Calculated properties

intermediate (IM) on the aqueous-phase pathway for Y–O bond breaking by HF in the Y(OH)F(H2O)-OY(OH)2(H2O) cluster model of Y2O3, 3 further explicit waters, etchant at 1 mol/L, a path on which the metal first binds the new group; at this point: with the bond whole and a new group other than water on the metal; ωB97M-V/SMD//B3LYP-D4; Y-O WBO (bond to leaving group): 0.41; charge of the central Y in Knizia's intrinsic atomic orbital scheme: 1.44 e; IAO charge on the leaving O: -0.85 e
first transition state (TS1) along the pathway by which H3PO4 breaks the Y–O bond of Y(OH)F(H2O)-OY(OH)2(H2O) (a cluster representing Y2O3) in water, 3 further explicit waters, etchant at 1 mol/L, a path on which the metal first binds the new group; at this point: Y-O forms; ωB97M-V/SMD//B3LYP-D4; Wiberg bond order of the Y–O bond being formed: 0.11